{"compound": "Mg₂LaSi₂", "space_group": "P4/mmm", "system": "neutral vacant silicon site, 40-atom simulation cell", "method": "optB88-vdW", "average DOS within approximately ±0.4 eV of the Fermi level [states/eV per atom]": 0.303}
{"compound": "Rb₂TeBr₄I₂", "space_group": "I4/m", "method": "LDA", "G_VRH [GPa]": 7.96, "Hill-averaged Young's modulus [GPa]": 21.64, "elastic constant C11 [GPa]": 40.29, "elastic constant C12 [GPa]": 10.52, "elastic constant C13 [GPa]": 22.21, "elastic constant C33 [GPa]": 46.29}
{"compound": "RuCu₈", "space_group": "I4/mmm", "method": "PBEsol", "mean atomic volume [Å3/atom]": 11.6}
{"compound": "Ag₆TeO₈", "space_group": "R3̄", "system": "neutral hydrogen interstitial, relative to the pure elements, supercell of 30 atoms", "method": "PET-OMAD-S (machine-learned potential)", "E_f [eV]": -0.47}
{"compound": "NiF₃ (112̄0) surface", "space_group": "R3̄", "system": "12.0 Å thick film", "method": "HSE06", "largest on-site spin moment [Bohr magnetons]": 0.949}
{"compound": "Cs₂NiCl₅", "space_group": "I4mm", "method": "PBEsol", "harmonic average of the effective mass of holes over crystal directions [m_e]": 1.882, "G_VRH [GPa]": 5.92, "Hill-averaged Young's modulus [GPa]": 15.17, "elastic constant C11 [GPa]": 17.50, "elastic constant C12 [GPa]": 6.86, "elastic constant C13 [GPa]": 9.22}
{"compound": "Ti₄FePd₃", "space_group": "P4/mmm", "method": "LDA", "average DOS within approximately ±0.2 eV of the Fermi level [states/eV per atom]": 1.076}
{"compound": "Sn₂Ge₄SeTe₅", "space_group": "P3m1", "system": "bismuth on the tin site (3-fold site), 1 out of 6", "method": "HSE06", "computed maximum gap around the Fermi energy [eV]": 0.206, "computed E_LUMO − E_HOMO [eV]": 0.000}
{"compound": "Mg3HfAu4", "space_group": "P4/mmm", "method": "HISS", "computed energy gap [eV]": 0.00}
{"compound": "CoPd₆Zn", "space_group": "P4/mmm", "system": "neutral cobalt-on-zinc antisite, relative to the pure elements, supercell of 32 atoms", "method": "PBEsol", "E_f [eV]": 1.58}
{"compound": "WMo₂Ru₅", "space_group": "Fmm2", "system": "neutral ruthenium-on-molybdenum antisite, 32-atom simulation cell", "method": "HSE06", "average DOS within approximately ±0.4 eV of the Fermi level [states/eV per atom]": 0.585}
{"compound": "Sr₆PtBi₂", "space_group": "P6̄2m", "method": "r2SCAN+SOC", "average DOS within approximately ±0.2 eV of the Fermi level [states/eV per atom]": 0.605}
{"compound": "La₂SbTe₃", "space_group": "P4/nmm", "system": "neutral vacant tellurium site (site 3 of 3), 24-atom simulation cell", "method": "LAK", "remark": "doubtful", "average DOS within approximately ±0.4 eV of the Fermi level [states/eV per atom]": 0.235}
{"compound": "VSnS₄", "space_group": "Pmn2₁", "system": "two-dimensional structure, 2-layer stack", "method": "r2SCAN+D3(BJ)", "remark": "doubtful: the cells may differ in a second way, such as a distortion that only some of them made, so their differences needn't come from the stated change", "average DOS within approximately ±0.2 eV of the Fermi level [states/eV per atom]": 0.161}
{"compound": "A15 Nb₃Ir", "system": "lutetium on the iridium site, doped with 12.5% lutetium", "method": "r2SCAN+D3(BJ)-ATM+SOC", "average DOS within approximately ±0.4 eV of the Fermi level [states/eV per atom]": 0.749}
{"compound": "Ag₆Mo₂O₇F₃Cl", "space_group": "P3m1", "system": "sulfur on the oxygen site (site 2 of 3), 1 out of 14", "method": "DD-r2SCANH", "computed maximum gap around the Fermi energy [eV]": 3.005, "computed E_LUMO − E_HOMO [eV]": 3.005}
{"compound": "MgPb₄Se₅ (100) surface", "space_group": "C2/m", "system": "12.2 Å thick film", "method": "HSE06", "electron affinity (EA) [eV]": 3.18}
{"compound": "Sr3LaFe4O12", "space_group": "Im-3m", "system": "neutral N interstitial, 40-atom cell, from the pure elements", "method": "BEEF-vdW", "remark": "doubtful: it includes the strain energy of another functional's geometry", "E_f [eV]": 6.05}
{"compound": "Ag₄Hg₂SeSI₄", "space_group": "Cm", "method": "PET-OMat-S (machine-learned potential)", "heat of formation [eV per atom]": -0.32}
{"compound": "Ca₂VMnO₇", "space_group": "Cm", "system": "neutral calcium self-interstitial, 33-atom simulation cell", "method": "DSH", "computed maximum gap around the Fermi energy [eV]": 4.482, "computed E_LUMO − E_HOMO [eV]": 4.482, "net spin magnetization integrated over the cell [Bohr magnetons]": 8, "largest on-site spin moment [Bohr magnetons]": 2.808}
{"compound": "Hf₂VS₆", "space_group": "R3̄", "method": "HISS", "remark": "doubtful: the run may have ended in a false, metastable or unconverged electronic or spin state", "net spin moment [μB/atom]": 0.14}
{"compound": "Ir₃Pt", "space_group": "I4/mmm", "method": "HSE06", "average DOS within approximately ±0.4 eV of the Fermi level [states/eV per atom]": 0.794}
{"compound": "Fe₂Co₅Ge", "space_group": "Pbam", "system": "antimony on the germanium site, 1 out of 4", "method": "r2SCAN", "ΔE_sub [eV]": 0.97}
{"compound": "Pt₃Au", "space_group": "Cmmm", "system": "gallium on the gold site, 1 out of 8", "method": "r2SCAN", "ΔE_sub [eV]": -1.99}
{"compound": "CdHgZn₃Te₅ (112̄0) surface", "space_group": "R3m", "system": "4.4 Å thick film", "method": "HISS", "ionization potential [eV]": 6.07}
{"compound": "Mg₂Hf₂Pt₃", "space_group": "R3m", "system": "silver on the magnesium site (13-fold site), 1 out of 8", "method": "r2SCAN-L", "remark": "doubtful", "average DOS within approximately ±0.4 eV of the Fermi level [states/eV per atom]": 0.415}
{"compound": "SrMgCu2", "space_group": "P63/mmc", "system": "neutral C interstitial, 32-atom cell", "method": "r2SCAN-L", "average DOS within approximately ±0.4 eV of the Fermi level [states/eV per atom]": 0.473}
{"compound": "TiCu₂Al", "space_group": "Fm3̄m", "method": "r2SCAN+rVV10", "average DOS within approximately ±0.4 eV of the Fermi level [states/eV per atom]": 0.398}
{"compound": "MgZr₃Ti₂", "space_group": "P4/mmm", "method": "r2SCAN+SOC", "average DOS within approximately ±0.2 eV of the Fermi level [states/eV per atom]": 1.007}
{"compound": "Sc₅BiTe₄ (010) surface", "space_group": "Immm", "system": "8.8 Å thick film", "method": "HSE06", "computed energy gap [eV]": 0.00}
{"compound": "MnB₂GeO₆", "space_group": "R3̄", "system": "silicon on the boron site, 1 out of 8", "method": "PBEsol+DMFT", "max. long-lived d moment (PM state) [Bohr magnetons]": 4.871, "largest equal-time local magnetic moment of any d shell [Bohr magnetons]": 4.884}
{"compound": "Hf6HgBi2", "space_group": "P-62m", "method": "r2SCAN", "mean atomic volume [Å3/atom]": 22.6}